Calculated properties

When a vacant O site paired with a Si dopant on a Ge site in argutite (GeO2) (charge +1, spin 1/2, about C2v symmetry, nucleus: Ge with 5 O at 1.83 to 1.90 Å, with the most spin, mean of 2 alike) is calculated with DD-PBE0 on HSE06 geometries (remark: this charge is never the stable one; the isotropic part lacks core polarization), the isotropic ⁷³Ge hyperfine coupling a is -212 MHz and the axial ⁷³Ge hyperfine coupling b (A∥ = a + 2b) is -7.14 MHz. We ran r2SCAN on a Hf dopant on a Ga site paired with a C dopant on an O site in monoclinic Ga2O3 (ground-state configuration in each charge state) (remark: the pair may not be bound; its two charges lie on unlike sites or axes; not checked against measurements) and found that its transition level above valence band (+1/-1) is 2.32 eV, its pressure coefficient of the transition level's height above the valence band (+1/-1) is 18 meV/GPa and its pressure coefficient of the transition level's depth below the conduction band (+1/-1) is 27 meV/GPa. When the etch step (*O)2SiF2 + F(g) → (*O)SiF3 + *O• (F• breaking the Si-O back bond, from the Si side; once the site has reacted with 1 HF) on (101) surface of α-cristobalite SiO2 with 4.9 F/nm² (periodic surface cell, 1.63 nm² in area) is calculated with rev-vdW-DF2//r2SCAN+rVV10 (remark: r2SCAN+rVV10 missed its lab check on barriers; a barrierless path may exist; semilocal DFT tends to lower or remove radicals' barriers), the activation barrier (from the adsorbed state) is -0.01 eV, the reverse barrier is 0.45 eV and the overall barrier (largest rise from any state to a later one) is 0.00 eV. When a C atom (in C9H15Pt; bonded to 3 H and Pt; 5.8 Å above the adsorbate-free surface's top heavy atom; one of 2 alike) of the adsorbed product of the step Pt(MeCp)Me3 → C9H15Pt* + H* (Pt(MeCp)Me3 dissociates at a C-H bond of the ring's methyl) on pristine platinum (111) substrate (adsorbate coverage of 0.94 per nm²) is calculated with RPBE ΔSCF on r2SCAN+rVV10 geometries (remark: its lab check passed, but had no case like this; the program warned about the relaxation's electronic state; the product may have lower forms; a charge-transfer final state, so the main line may lie higher), the core-level C 1s binding energy (from the Fermi level, calibrated to one measured line) is 283.92 eV. When randomly distributed Hf_Al substitutional defects in Al2Cu in I4/mcm (Al-site fraction 18%, overall site fraction 11.9/100, no phonons, direction-averaged) is calculated with r2SCAN + Kubo-Greenwood on PBEsol geometries, the residual resistivity is 102 μΩ cm and the residual resistivity per defect concentration is 8.6 μΩ cm per % of sites. When the reaction MoH2Cp2* → MoHCp2* + H* on Si-terminated tetragonal MoSi2(112) precovered with 3.6 N(CH3)2 per nm² (slab area 1.65 × 10⁻¹⁴ cm² per cell) is calculated with harmonic transition-state theory on r2SCAN+rVV10//rev-vdW-DF2 (remark: the same calculation in rev-vdW-DF2 missed its lab check on clean surfaces' barriers; any barrier to entering the layer is left out; may be too fast, as any rise to the separated fragments isn't counted), the log10 of the reaction probability per collision from the gas (300 °C, if the layer doesn't block it) is -5.7. When carbon trapped by the phosphorus vacancy in MoP in P-6m2 is calculated with r2SCAN (remark: not checked against measurements), the log10 of the vacancies per host atom needed to trap half of the C (100 °C) is -65.1, the log10 of the vacancies per host atom needed to trap half of the C (400 °C) is -36.3 and the log10 of the vacancies per host atom needed to trap half of the C (800 °C) is -22.9. When the aqueous cleavage of the Ge-H bond of Ge(SiH3)3-H (a cluster model of SiGe) by HF2⁻ with NH4⁺ (3 further explicit waters, etchant at 1 mol/L, its parts already together, direct path with no adduct) is calculated with ωB97M-V/C-PCM//B3LYP-D4 (remark: this method missed its lab check; ωB97M-V's barriers for Ge and SiGe are far above those from measured etch rates), the Gibbs energy barrier at 25 °C (largest rise from the reactants or any minimum reached first) is 143.8 kJ/mol and the log10 of the Eyring rate per bond in s⁻¹ (25 °C, 1 mol/L of preassociated etchant) is -12.4. When SiCl3OC(CH3)(CHC(CH3)(O))(a) → SiCl2OC(CH3)(CHC(CH3)(O))(a) + Cl(a) over NiSi(010) (Ni/Si-terminated, axes b < a < c) is calculated with rev-vdW-DF2 (remark: not checked against measurements; a lower, chelated state may have been missed), the reaction energy (each species adsorbed separately) is -1.07 eV. We ran r2SCAN on r2SCAN+rVV10 geometries on a Br atom (bonded to Hf of the surface; accepting an H bond from O) of reacted SiBr4 (split into Br3Si (on O) and Br (on Hf)) on amorphous HfO2 bearing 6.7 OH groups per square nanometer (adsorbate coverage of 0.84 per nm²) (remark: one small patch, and a learned potential made the glass; other products may be lower) and found that its Bader charge of Br (ground state) is -0.69 e, its Bader charge of Br (with the core hole, counting its charge) is 0.07 e and its adsorbate's gain of Bader electrons with the core hole (which overstates the charge transfer) is 0.19. We ran HSE06 on r2SCAN+rVV10 geometries on layered hexagonal ZnO, held flat, with Y substituted on 12.5% of cation sites and 6.25% of cation sites left vacant for charge compensation (unstressed, disorder represented by a single Zn39Y6O48 quasirandom cell) (remark: not checked against measurements) and found that its energy relative to the wurtzite phase is 132.3 meV per formula unit. When an F atom (in F3S, which has no bond to the surface; bonded to S; F-S 1.57 Å; one of 2 alike) of reacted SF6 (split into F3S (with no bond to the surface) and 3 × F (on Ga)) on clean (110)-oriented GaAs surface (adsorbate coverage of 0.74 per nm²) is calculated with r2SCAN ΔSCF on r2SCAN+rVV10 geometries (remark: not checked against measurements; other products may be lower; less sure, as electrons probably drifted into a level that the hole pulls down), the core-level F 1s binding-energy shift (relative to F bonded to S in gaseous SF6) is -1.83 eV and the final-state (screening) part of the F 1s shift (relative to F bonded to S in gaseous SF6) is -2.73 eV. We ran r2SCAN+rVV10 on the etch step *In + *OH + HF(g) + HF(g) → *In-F + HF(g) + H2O(g) (HF turning OH into H2O, with a second HF as the proton's relay) on hydroxylated bixbyite In2O3(111) (3.4 bridging OH nm⁻²) (simulation box with 1.78 nm² in-plane area) (remark: not checked against measurements; a barrierless path may exist; a higher saddle may lie on the way; includes a rearrangement after desorption; the saddle covers only a later part of the step; the saddle may be that of another motion) and found that its overall barrier (largest rise from any state to a later one, desorption included) is 2.05 eV. We ran PBEsol on r2SCAN geometries on Sb dissolved in WC in P-6m2 (chemical potentials bounded by the elemental phases or spontaneous vacancy formation, competing compounds not considered) (remark: not checked against measurements) and found that its equilibrium activation energy of diffusion as an interstitial, from its most stable site (W-rich) is 10.97 eV and its equilibrium activation energy of diffusion as an interstitial, from its most stable site (C-rich) is 11.46 eV. We ran r2SCAN molecular dynamics on the Al knock-on in Al2O3 (corundum-type, single 15.7 eV recoil event in a cell of 190 atoms at 0 K, primary knock-on atom bonded to 6 O, launched ~3° off [000-1] and 61° off the vector to a bonded neighbour, aimed to miss the Al atom 3.8 Å ahead by 0.2 Å) and found that its distance of the struck atom from its site (at 37.72 fs) is 2.25 Å, its distance of the struck atom from its site (at 53.31 fs) is 1.76 Å, its distance of the struck atom from its site (at 82.44 fs) is 1.07 Å, its distance of the struck atom from its site (at 119.94 fs) is 0.17 Å, its distance of the struck atom from its site (at 182.82 fs) is 0.14 Å and its distance of the struck atom from its site (at 272.82 fs) is 0.04 Å. We ran RPBE//r2SCAN+rVV10 on the etch step F2(g) → F (on the site's neighbour Si) + F (on the site's own Si), with the surface's Si-Si parted (the first reaction of F2 near the Si-Si dimer bond of (*Si)2(*SiH)SiH; doped with As; As in place of a subsurface Si, two bonds from the site) on H/Si(100)-(2×1) with H-Si-Si-H dimers (simulation box with 1.18 nm² in-plane area) (remark: not checked against measurements; a state is metallic, and so sensitive to the k-mesh; for very heavy doping, and the dopant's effect is uncertain by about 0.1 eV) and found that its reaction energy (from the separated reactants to the product) is -5.96 eV. When the gas-phase reaction MoCl4 + H2O2 → Mo(OOH)Cl3 + HCl is calculated with ωB97X-D3(BJ), the Mo-Cl distance (reacting bond in the first reactant) is 2.22 Å, the Mo-Cl Mayer bond order (reacting bond in the first reactant) is 1.12, the Hirshfeld charge on the Mo in the first reactant is 0.61 e, the H-O distance (reacting bond in the second reactant) is 0.97 Å and the H-O Mayer bond order (reacting bond in the second reactant) is 0.98. When an adsorbed Cu monomer on Ag(111) stretched biaxially by 1.5% is calculated with RPBE (remark: not checked against measurements), the hopping diffusion barrier in the easiest direction is 0.074 eV. When gaseous GaCl2(hmds) (name: (bis(trimethylsilyl)amido)dichlorogallium) is calculated with G0W0@ωB97X-D3(BJ)//ωB97X-D3(BJ) (remark: not checked against measurements), the binding energy of occupied level 2 (counted from the highest, with levels of like energy grouped) is 10.7 eV, the binding energy of occupied level 3 (counted from the highest, with levels of like energy grouped) is 11.1 eV, the binding energy of occupied level 4 (counted from the highest, with levels of like energy grouped) is 11.6 eV, the binding energy of occupied level 5 (counted from the highest, with levels of like energy grouped) is 11.8 eV, the binding energy of occupied level 6 (counted from the highest, with levels of like energy grouped) is 11.8 eV and the binding energy of occupied level 7 (counted from the highest, with levels of like energy grouped) is 12.1 eV. We ran r2SCAN+rVV10 on the band of the wag of CH2 bonded to C and three Ru (one mode per cell) at the reacting site after the step ZnEt2 → ZnEt* + Et* on bare Ru(0001) (1.0 nm² cell) (remark: not checked against measurements; the product may have lower forms) and found that its infrared intensity (per cell, field normal to the surface) is 0.4 km/mol. When a Zn atom (neighbours O at 1.94, 1.98 and 1.98 Å; H at 1.62 Å; nearest metal Zn at 2.78 Å; 1.62 Å from the defect) at an O vacancy holding one H (charge -1; as H on metal; the missing O was bonded to 1 Ga and 3 Zn; nearest metals Zn at 1.7 Å, Ga at 1.8 Å, Zn at 2.1 Å, Zn at 2.1 Å and Ga at 3.4 Å) in a-InGaZnO (In:Ga:Zn = 1:3:6) is calculated with r2SCAN (remark: not checked against measurements; a learned potential made the glass; it may ionize in a larger cell; metals trap two of the electrons, and in HSE06 such forms are almost never as stable as charge +1; without the cell's charged background, about 0.2 eV higher per unit of positive charge; with the core hole its sign may differ), the initial-state Zn 1s binding-energy shift (relative to its element's mean in the defect-free film) is 0.17 eV and the initial-state Zn 1s binding-energy shift (relative to the same atom without the defect) is 0.18 eV. We ran HSE06 on Sc on Ga's site next to a vacancy of N in wurtzite GaN in P63mc (charge -1, spin 1, about Cs symmetry, nucleus: N with 4 Ga at 1.94 to 2.00 Å, 3.14 Å from the atom with the most spin) (remark: the ground state is unsure) and found that its principal ¹⁴N hyperfine value (smallest in size) is 19.1 MHz, its principal ¹⁴N hyperfine value (middle in size) is 19.3 MHz, its principal ¹⁴N hyperfine value (largest in size) is 24.3 MHz and its core-polarization part of the isotropic ¹⁴N hyperfine coupling is -1.51 MHz. When a normal Si-Si bond with an extra F atom near the interface of SiO2 on the (001) face of Si0.5Ge0.5 strained to Si (Si0.5Ge0.5 side of interface 1, d = 1.6 Å) is calculated with r2SCAN (remark: one site in one model; its depth differs with its charge; not checked against measurements), the binding energy (positive if bound) relative to interstitial F 8.4 Å into the Si0.5Ge0.5 (Fermi level at mid-gap of Si0.5Ge0.5) is 1.18 eV and the binding energy (positive if bound) relative to interstitial F 8.4 Å into the Si0.5Ge0.5 (Fermi level at the CBM of Si0.5Ge0.5) is 1.18 eV. When an O atom (bonded to 3 Ga; 3.16 Å from the defect) at an O vacancy (charge +2; the missing O was bonded to 2 Ga and 1 Zn; nearest metals Ga at 1.6 Å, Ga at 2.4 Å, Zn at 2.8 Å, Ga at 3.4 Å and Ga at 3.6 Å) in gallium zinc oxide (amorphous, 5 Ga per 1 Zn) is calculated with HSE06 on r2SCAN geometries (remark: such values missed their lab check; a learned potential made the glass), the quadrupole coupling C_Q of ¹⁷O is 5.92 MHz. When an O atom (bonded to 1 In and 3 Zn; 2.52 Å from the defect) at interstitial H (charge -1; as a hydroxyl; nearest metals Zn at 2.4 Å, Zn at 2.4 Å, In at 2.6 Å, Zn at 2.7 Å and In at 2.9 Å) in indium zinc oxide (amorphous, 1 In per 5 Zn) is calculated with r2SCAN (remark: such values missed their lab check; a learned potential made the glass; it may ionize in a larger cell; metals trap two of the electrons, and in HSE06 such forms are almost never as stable as charge +1), the quadrupole coupling C_Q of ¹⁷O is 4.03 MHz and the field-gradient asymmetry η is 0.59. When a Ga atom (bonded to 5 O; to 4 O without the defect; 2.50 Å from the defect) at interstitial H (charge +1; as a hydroxyl; nearest metals Ga at 2.3 Å, Zn at 2.4 Å, Ga at 2.5 Å, Ga at 2.5 Å and Zn at 2.6 Å) in gallium zinc oxide (amorphous, 2 Ga per 1 Zn) is calculated with LAK on r2SCAN geometries (remark: such values missed their lab check; a learned potential made the glass), the quadrupole coupling C_Q of ⁷¹Ga is -15.5 MHz. When cleavage of oxygen from surface-bound CH3C(O)CHC(CH2)O, with CH3CCHC(CH2)O and O both staying adsorbed, on Ni2Al3(10-11) terminated by aluminum is calculated with r2SCAN+rVV10//rev-vdW-DF2 (remark: the same calculation in rev-vdW-DF2 missed its lab check), the activation barrier from the adsorbed reactant is 0.51 eV. We ran harmonic transition-state theory on r2SCAN+rVV10//rev-vdW-DF2 on the reaction SiH(CH3)3* → Si(CH3)3* + H* on Mo(110) precovered with 7.1 CH3 per nm² (1.12 nm² cell) (remark: the same calculation in rev-vdW-DF2 missed its lab check on clean surfaces' barriers; may be too fast, as any rise to the separated fragments isn't counted) and found that its log10 of the forward rate constant in s⁻¹ (200 °C) is 7.1, its log10 of the forward rate constant in s⁻¹ (300 °C) is 7.8 and its log10 of the forward rate constant in s⁻¹ (400 °C) is 8.2. When a surface W atom (bonded to 10 W, and to Al of the adsorbate; level with the adsorbate-free surface's top heavy atom; one of 2 alike) beside the adsorbed product of the step AlMe2(OiPr) → AlMe(OiPr)* + Me* on pristine tungsten (110) substrate (adsorbate coverage of 0.88 per nm²) is calculated with r2SCAN ΔSCF on r2SCAN+rVV10 geometries (remark: its lab check passed, but had no case like this; the product may have lower forms), the core-level W 4f7/2 binding energy (from the Fermi level, calibrated to one measured line) is 30.95 eV, the core-level W 4f7/2 binding-energy shift (relative to the substrate's own line) is -0.44 eV, the initial-state part of the W 4f7/2 shift (relative to the substrate's own line) is -0.33 eV and the final-state (screening) part of the W 4f7/2 shift (relative to the substrate's own line) is -0.11 eV. We ran ωB97X-D3(BJ) on the gas-phase reaction of MoBr4 with CH4 giving the oxidative-addition product MoH(CH3)Br4 and found that its C-H distance (broken bond, in the product) is 1.99 Å, its C-H Mayer bond order (broken bond, in the product) is 0.03, its Mo-C distance (new bond in the product) is 2.16 Å, its Mo-C Mayer bond order (new bond in the product) is 1.04, its Mo-H distance (new bond in the product) is 1.61 Å and its Mo-H Mayer bond order (new bond in the product) is 0.83. We ran r2SCAN+rVV10 on Hf on Pt's site in free-standing monolayer 1T-PtSe2 (remark: a lower bound, as the guest's own compounds aren't counted; not checked against measurements) and found that its formation energy when neutral (Pt-rich, with Hf from hcp Hf) is -2.81 eV and its formation energy when neutral (Se-rich, with Hf from hcp Hf) is -3.87 eV. We ran rev-vdW-DF2 on the reaction cyclo[C(CH3)(O)CHCHCHCH]* → (MeCp)* + O* on Rh(100) and found that its C-O distance in the transition state (breaking bond) is 2.06 Å, its magnitude of the transition state's imaginary frequency (rigid slab) is 320 cm-1, its net Bader charge on the adsorbate in the transition state is -0.74 e and its zero-point correction to the forward barrier is -0.10 eV.